Simulation summary

HfS2Se4Sn2 (space group No. 156) by rVV10 -> hole effective mass mh* harmonically averaged over directions 0.286 mₑ, GH 19.81 GPa, isotropic Young's modulus in the Voigt–Reuss–Hill (VRH) scheme 50.12 GPa, C11 105.8 GPa, C12 28.52 GPa
BeMg3OP2 (space group No. 123) by HSE06 hybrid DFT -> calculated smallest direct gap 0.528 eV, hole effective mass mh* harmonically averaged over directions 0.467 mₑ